PBEsol on rescaled r2SCAN geometries predicts that I bound to a monovacancy in cubic Cu (No. 225) (exposed to I2 gas at 1 bar, equilibrium vacancy population, compound formation suppressed) (remark: not checked against measurements) has a base-10 logarithm of the solid solubility of iodine at 100 °C in atoms per matrix atom of -38.7, a base-10 logarithm of the solid solubility of iodine at 400 °C in atoms per matrix atom of -23.5 and a base-10 logarithm of the solid solubility of iodine at 800 °C in atoms per matrix atom of -16.4. r2SCAN+rVV10 on rescaled r2SCAN geometries gives interstitial I in Ir (Fm-3m) (under 1 bar each of HI and H2, if no compound forms) (remark: not checked against measurements; the small cell strains the interstitial, raising its energy) a base-10 logarithm of the solid solubility of iodine at 100 °C in atoms per matrix atom of -179.6, a base-10 logarithm of the solid solubility of iodine at 400 °C in atoms per matrix atom of -102.3 and a base-10 logarithm of the solid solubility of iodine at 800 °C in atoms per matrix atom of -66.3. RPBE on rescaled r2SCAN geometries gives the I_i defect in cubic TiN (No. 225) (I pushes one N aside and takes its lattice position, HI/H2 atmosphere at 1 bar of each gas, barring compound formation) (remark: not checked against measurements; the small cell strains the interstitial, raising its energy) a base-10 logarithm of the solid solubility of iodine at 100 °C in atoms per matrix atom of -197.0, a base-10 logarithm of the solid solubility of iodine at 400 °C in atoms per matrix atom of -111.5 and a base-10 logarithm of the solid solubility of iodine at 800 °C in atoms per matrix atom of -71.8. RPBE on rescaled r2SCAN geometries predicts that I bound to a monovacancy in cubic Rh (No. 225) (exposed to I2 gas at 1 bar, equilibrium vacancy population, compound formation suppressed) (remark: not checked against measurements) has a base-10 logarithm of the solid solubility of iodine at 100 °C in atoms per matrix atom of -40.5, a base-10 logarithm of the solid solubility of iodine at 400 °C in atoms per matrix atom of -24.5 and a base-10 logarithm of the solid solubility of iodine at 800 °C in atoms per matrix atom of -17.0.